Simulation summary

With ωB97M-V/C-PCM//B3LYP-D4, we obtain for the aqueous oxidation of the Ge-Si bond of Ge(OH)2-Si on an edge of a ten-atom cage cut from silicon and capped with H, as on a (100) face, with Si elsewhere (a cluster model of SiGe) by HO2⁻ (multistep oxidation in 1 M etchant with 3 extra explicit solvent waters) (remark: this method missed its lab check; ωB97M-V's barriers for Ge and SiGe are far above those from measured etch rates) a Gibbs free energy barrier at 25 °C (largest rise from the reactants or any preceding minimum) of 23.7 kJ mol⁻¹ and a log10 of the Eyring rate constant per bond (s⁻¹) at 25 °C and 1 M etchant of 8.6.

With r2SCAN-D4/SMD//B3LYP-D4, we obtain for Sc-N bond breaking by HF(aq) in ScN modeled as a ScCl2(H2O)-NHSc(OH)2(H2O) cluster (3 additional explicit waters, etchant concentration 1 mol/L, via initial coordination of the entering group to the metal) (remark: this method missed its lab check; the metal has fewer neighbors than in many solids, so may react far more easily than its film; the metal may hold too few waters; ωB97M-V's barriers on metals are below measured ones; forms with a further bridge, which can be much lower, were left out) a Gibbs free energy barrier at 25 °C (largest rise from the reactants or any preceding minimum) of 54.8 kJ mol⁻¹ and a log10 of the Eyring rate constant per bond (s⁻¹) at 25 °C and 1 M etchant of 3.2.

With LC-ωPBE-D3(BJ)/SMD//B3LYP-D4, we obtain for breaking of the Si–O bond (Si(OH)2-O in ring Si(OH)2O(SiH2O)4, cluster model of SiO2) by H3PO4 and H3O⁺ in aqueous solution (3 more waters included explicitly, 1 mol dm⁻³ etchant with its components already associated, proceeds associatively, not by the lowest path found) (remark: this method missed its lab check; the vibrations don't confirm a saddle) a Gibbs free energy barrier at 25 °C (largest rise from the reactants or any preceding minimum) of 67.9 kJ mol⁻¹.

With PBE0-D3(BJ)/SMD//B3LYP-D4, we obtain for the aqueous cleavage of the Si-Sb bond of SiH2(OH)-SbH2 (a cluster model of antimony-doped silicon) by water (helped by NH3) (with 3 extra explicit water molecules and 1 M etchant, via an associative route) (remark: this method missed its lab check) a Gibbs free energy barrier at 25 °C (largest rise from the reactants or any preceding minimum) of 50.9 kJ mol⁻¹ and a log10 of the Eyring rate constant per bond (s⁻¹) at 25 °C and 1 M etchant of 3.9.

With DLPNO-CCSD(T)/CBS//B3LYP-D4 plus ωB97M-V/SMD solvation, we obtain for the aqueous Ge–Si oxidation reaction between H2O2 and the GeH2(SiH3)–SiH3 molecular cluster model of SiGe (extra explicit H2O: 2, etchant: 1 M, path: alternative to the lowest found, mechanism: one-step oxidation) (remark: this method missed its lab check; ωB97M-V's barriers for Ge and SiGe are far above those from measured etch rates) a Gibbs free energy barrier at 25 °C (largest rise from the reactants or any preceding minimum) of 142.0 kJ mol⁻¹.

With ωB97M-V/SMD//B3LYP-D4, we obtain for water-induced Ge–Ge bond scission in the GeH2(GeH3)-GeH3 cluster model of germanium in aqueous solution (neat H₂O, direct path not via an adduct, 4 added explicit H₂O) (remark: this method missed its lab check; ωB97M-V's barriers for Ge and SiGe are far above those from measured etch rates) a Gibbs free energy barrier at 25 °C (largest rise from the reactants or any preceding minimum) of 171.7 kJ mol⁻¹ and a log10 of the pseudo-first-order Eyring rate constant per bond in s⁻¹ at 25 °C in pure water of -17.3.

Calculations on Si-O bond breaking by HF(aq) in SiO2 modeled as a Si(OH)2F-OSiH3 cluster (4 added explicit waters, c(etchant) = 1 mol/L, associative path instead of the lowest path located) with ωB97M-V/C-PCM//B3LYP-D4 (remark: this method missed its lab check) yield a Gibbs free energy barrier at 25 °C (largest rise from the reactants or any preceding minimum) of 49.6 kJ mol⁻¹.

With PBE0-D3(BJ)/SMD//B3LYP-D4, we obtain for the aqueous cleavage of the Ge-Ge bond of GeH(GeH3)2-GeH3 (a cluster model of germanium) by HF2⁻ with NH4⁺ (3 further explicit waters, etchant at 1 mol/L, its parts already together, direct path with no adduct) (remark: this method missed its lab check; rough, as its top isn't a saddle; ωB97M-V's barriers for Ge and SiGe are far above those from measured etch rates) a Gibbs free energy barrier at 25 °C (largest rise from the reactants or any preceding minimum) of 163.6 kJ mol⁻¹ and a log₁₀(k_TST/s⁻¹) per bond (25 °C, [preassociated etchant] = 1 M) of -15.9.

Calculations on the two-HF pathway for Si–N cleavage of the silicon nitride model cluster Si(NHSiH3)(NH2)2-NHSiH3 in water (3 additional explicit water molecules, 1 M preassociated etchant, associative pathway) with PBE0-D3(BJ)/SMD//B3LYP-D4 (remark: this method missed its lab check; probably overstates the barrier, as another protonated group would leave first; ωB97M-V's Si-N barriers are far below those from measured etch rates) yield a Gibbs free energy barrier at 25 °C (largest rise from the reactants or any preceding minimum) of 46.5 kJ mol⁻¹ and a log₁₀(k_TST/s⁻¹) per bond (25 °C, [preassociated etchant] = 1 M) of 4.6.

With PBE0-D3(BJ)/SMD//B3LYP-D4, we obtain for the aqueous cleavage of the Si-N bond of SiF3-NHSi(NH2)3 (a cluster model of silicon nitride) by water (3 further explicit waters, in pure water, associative path) (remark: this method missed its lab check; ωB97M-V's Si-N barriers are far below those from measured etch rates) a Gibbs free energy barrier at 25 °C (largest rise from the reactants or any preceding minimum) of 45.5 kJ mol⁻¹ and a log10 of the pseudo-first-order Eyring rate constant per bond in s⁻¹ at 25 °C in pure water of 4.8.

With r2SCAN-D4/SMD//B3LYP-D4, we obtain for the aqueous cleavage of the Si-N bond of Si(NH2)(OH)2-N(SiH3)2 (a cluster model of silicon nitride) by two HF (3 further explicit waters, etchant at 1 mol/L, its parts already together, associative path) (remark: this method missed its lab check; probably overstates the barrier, as another protonated group would leave first; ωB97M-V's Si-N barriers are far below those from measured etch rates) a Gibbs free energy barrier at 25 °C (largest rise from the reactants or any preceding minimum) of 29.7 kJ mol⁻¹ and a log₁₀(k_TST/s⁻¹) per bond (25 °C, [preassociated etchant] = 1 M) of 7.6.

Calculations on the aqueous oxidation of the Ga-As bond of Ga(OH)2(H2O)-AsH2 (a cluster model of GaAs) by H2O2 (3 further explicit waters, etchant at 1 mol/L, an alternative to the lowest path found, one-step oxidation) with DLPNO-CCSD(T)/CBS//B3LYP-D4 plus ωB97M-V/SMD solvation (remark: this method missed its lab check; the metal has fewer neighbors than in many solids, so may react far more easily than its film; the metal may hold too few waters; ωB97M-V's barriers on metals are below measured ones) yield a Gibbs free energy barrier at 25 °C (largest rise from the reactants or any preceding minimum) of 109.5 kJ mol⁻¹.

Calculations on the aqueous cleavage of the Si-O bond of the silicon oxynitride cluster model Si(NH2)(OH)2-OSiH3 by HF with HCl (3 more waters included explicitly, 1 mol dm⁻³ etchant with its components already associated, proceeds associatively, not by the lowest path found) with LC-ωPBE-D3(BJ)/SMD//B3LYP-D4 (remark: this method missed its lab check; rough, as a constrained structure stands in for a saddle) yield a Gibbs free energy barrier at 25 °C (largest rise from the reactants or any preceding minimum) of 44.5 kJ mol⁻¹.

Calculations on Si-O bond breaking by H3PO4(aq) in SiO2 modeled as a Si(OH)3-OSi(OH)2F cluster (3 added explicit waters, c(etchant) = 1 mol/L, associative path instead of the lowest path located) with r2SCAN-D4/SMD//B3LYP-D4 (remark: this method missed its lab check) yield a Gibbs free energy barrier at 25 °C (largest rise from the reactants or any preceding minimum) of 69.2 kJ mol⁻¹.

With ωB97M-V/SMD//B3LYP-D4, we obtain for the aqueous cleavage of the Ti-N bond of Ti(OH)3-NHTi(OH)3 (a cluster model of the oxidised surface of a nitride of Ti) by HCl (3 further explicit waters, etchant at 1 mol/L, its parts already together, a path on which the metal first binds the new group) (remark: this method missed its lab check; rough, as its top isn't a saddle; the metal has fewer neighbors than in many solids, so may react far more easily than its film; the metal may hold too few waters; ωB97M-V's barriers on metals are below measured ones; forms with a further bridge, which can be much lower, were left out) a Gibbs free energy barrier at 25 °C (largest rise from the reactants or any preceding minimum) of 25.0 kJ mol⁻¹ and a log₁₀(k_TST/s⁻¹) per bond (25 °C, [preassociated etchant] = 1 M) of 8.4.

Calculations on the joint attack of HF and H3O⁺ on SiF3-OSn(OH)3 (a cluster representing tin silicate) that breaks the Si–O bond in water (3 additional explicit water molecules, 1 M preassociated etchant, associative pathway) with ωB97M-V/C-PCM//B3LYP-D4 (remark: this method missed its lab check; the metal has fewer neighbors than in many solids, so may react far more easily than its film; the metal may hold too few waters; forms with a further bridge, which can be much lower, were left out) yield a Gibbs free energy barrier at 25 °C (largest rise from the reactants or any preceding minimum) of 30.8 kJ mol⁻¹ and a log₁₀(k_TST/s⁻¹) per bond (25 °C, [preassociated etchant] = 1 M) of 7.4.

Calculations on hydrolytic cleavage of the gallium–oxygen bond of the Ga2O3 model compound GaCl2(H2O)-OGa(OH)2(H2O) by H2O in an aqueous medium (microsolvated by 3 additional waters, hydrolysis in pure water) with PBE0-D3(BJ)/SMD//B3LYP-D4 (remark: this method missed its lab check; the metal has fewer neighbors than in many solids, so may react far more easily than its film; the metal may hold too few waters; ωB97M-V's barriers on metals are below measured ones; forms with a further bridge, which can be much lower, were left out) yield a Gibbs free energy barrier at 25 °C (largest rise from the reactants or any preceding minimum) of 34.8 kJ mol⁻¹ and a log10 of the pseudo-first-order Eyring rate constant per bond in s⁻¹ at 25 °C in pure water of 6.7.

Calculations on the breaking of the Si-N bond in a cluster model of SiBN, SiF3-NHBH2, on reaction with F⁻ in the aqueous phase (with 3 extra explicit water molecules and 1 M etchant, via an associative route) with r2SCAN-D4/SMD//B3LYP-D4 (remark: this method missed its lab check; ωB97M-V's Si-N barriers are far below those from measured etch rates) yield a Gibbs free energy barrier at 25 °C (largest rise from the reactants or any preceding minimum) of 61.9 kJ mol⁻¹ and a log10 of the Eyring rate constant per bond (s⁻¹) at 25 °C and 1 M etchant of 1.9.

Calculations on the aqueous GeF3-OGe(OH)3 + HF2⁻ reaction (Ge–O cleavage, GeO2 cluster model) (3 added explicit waters, c(etchant) = 1 mol/L, associative path instead of the lowest path located) with PBE0-D3(BJ)/SMD//B3LYP-D4 (remark: this method missed its lab check; rough, as a constrained structure stands in for a saddle) yield a Gibbs free energy barrier at 25 °C (largest rise from the reactants or any preceding minimum) of 49.5 kJ mol⁻¹.

With PBE0-D3(BJ)/SMD//B3LYP-D4, we obtain for Si–Si scission by aqueous HF/H3O⁺ in SiHF2-SiH3 (Si cluster model) (3 additional explicit water molecules, 1 M preassociated etchant, associative pathway) (remark: this method missed its lab check) a Gibbs free energy barrier at 25 °C (largest rise from the reactants or any preceding minimum) of 115.4 kJ mol⁻¹ and a log₁₀(k_TST/s⁻¹) per bond (25 °C, [preassociated etchant] = 1 M) of -7.4.

With LC-ωPBE-D3(BJ)/SMD//B3LYP-D4, we obtain for Ta-O bond breaking by HF(aq) in Ta2O5 modeled as a TaO(OH)2-OTaO(OH)2 cluster (etchant at 1 mol/L, no additional explicit waters, path with prior binding of the new group to the metal) (remark: this method missed its lab check; the metal has fewer neighbors than in many solids, so may react far more easily than its film; the metal may hold too few waters; ωB97M-V's barriers on metals are below measured ones; forms with a further bridge, which can be much lower, were left out) a Gibbs free energy barrier at 25 °C (largest rise from the reactants or any preceding minimum) of 72.2 kJ mol⁻¹ and a log10 of the Eyring rate constant per bond (s⁻¹) at 25 °C and 1 M etchant of 0.1.

With r2SCAN-D4/SMD//B3LYP-D4, we obtain for splitting of Si(OH)2F–CH3 (a cluster mimicking low-k organosilica) at the Si–C bond by NH2O⁻ under aqueous conditions (with 3 extra explicit water molecules and 1 M etchant, via an associative route) (remark: this method missed its lab check; B3LYP-D4 and ωB97M-V disagree, so the saddle may be misplaced) a Gibbs free energy barrier at 25 °C (largest rise from the reactants or any preceding minimum) of 138.5 kJ mol⁻¹ and a log10 of the Eyring rate constant per bond (s⁻¹) at 25 °C and 1 M etchant of -11.5.

With LC-ωPBE-D3(BJ)/SMD//B3LYP-D4, we obtain for the aqueous oxidation of the Si-H bond of Si(SiH3)(OH)2-H (a cluster model of silicon) by H2O2 with F⁻ (3 further explicit H2O molecules, [etchant] 1 M, preassociated, alternative path, multistep oxidation pathway) (remark: this method missed its lab check) a Gibbs free energy barrier at 25 °C (largest rise from the reactants or any preceding minimum) of 132.0 kJ mol⁻¹.

With r2SCAN-D4/SMD//B3LYP-D4, we obtain for the rupture of the Zr–N bond of ZrF3-NHZr(OH)3 (a molecular model of the oxidised surface of zirconium nitride) by the HF2⁻ anion in water (3 additional explicit waters, etchant concentration 1 mol/L, via initial coordination of the entering group to the metal) (remark: this method missed its lab check; the metal has fewer neighbors than in many solids, so may react far more easily than its film; the metal may hold too few waters; ωB97M-V's barriers on metals are below measured ones; forms with a further bridge, which can be much lower, were left out) a Gibbs free energy barrier at 25 °C (largest rise from the reactants or any preceding minimum) of 58.0 kJ mol⁻¹ and a log10 of the Eyring rate constant per bond (s⁻¹) at 25 °C and 1 M etchant of 2.6.